Calculations on a freestanding Hf0.5Zr0.5O2 membrane with (010) faces and 6 cation layers, derived from the antipolar orthorhombic Pbca polymorph (indexed on a 10.0 × 5.2 × 5.1 Å cell, Hf and Zr in alternate planes, with 2 × (O replaced by 2 F) on each face per 51 Å² cell) with r²SCAN+rVV10 (remark: not checked against measurements) yield an effective coordination number in cation layer 1, counted from the surface with the higher vacuum level of 6.1, an effective coordination number in cation layer 2, counted from the surface with the higher vacuum level of 6.9, an effective coordination number in cation layer 3, counted from the surface with the higher vacuum level of 6.8, an effective coordination number in cation layer 4, counted from the surface with the higher vacuum level of 6.9, an effective coordination number in cation layer 5, counted from the surface with the higher vacuum level of 6.9 and an effective coordination number in cation layer 6, counted from the surface with the higher vacuum level of 6.0.
Calculations on an unsupported 3-cation-layer slab model of the (10-10) surface of α-Ga2O3 (corundum, R-3c) (indexed on a 5.0 × 5.0 × 13.4 Å cell, bare) with r²SCAN+rVV10 (remark: not checked against measurements; the film left that phase as it relaxed, and what it became depends on the search) yield an effective coordination number in cation layer 1, counted from the surface with the higher vacuum level of 3.6, an effective coordination number in cation layer 2, counted from the surface with the higher vacuum level of 3.9 and an effective coordination number in cation layer 3, counted from the surface with the higher vacuum level of 3.7.
With r²SCAN+rVV10, we obtain for an unsupported 2-cation-layer ZrO2 (001) slab cleaved from the tetragonal P42/nmc phase (indexed on a 3.6 × 3.6 × 5.2 Å cell, with 2 H2O taken up on each face per 26 Å² cell) (remark: not checked against measurements; it may have no barrier to the lower form; sensitive to the arrangement of H; only metastable) an effective coordination number in cation layer 1, counted from the surface with the higher vacuum level of 7.4 and an effective coordination number in cation layer 2, counted from the surface with the higher vacuum level of 6.9.